Computed values

crystal; symmetry; system; method; result
monoclinic PW3; C2, no. 5; -; LDA; electronic density of states near the Fermi level (within about 0.4 eV) 0.603 states/eV per atom
rhombohedral AlGaHfMgO6; R3, no. 146; -; MACE-MPA-0 (machine-learned potential); incompressibility 164 GPa
In2GaAl2N5; I-4m2; neutral Ga-on-Al antisite, 50-atom cell; r²SCAN; "average outward movement of the atoms coordinating the defect site 0.054 Å; maximum host-atom displacement 0.057 Å"
monoclinic Cr3Hf; C2/m, no. 12; scandium atom occupying a hafnium lattice site (16-fold site), substitution level 1/9; r²SCAN; ΔE_sub 0.7 eV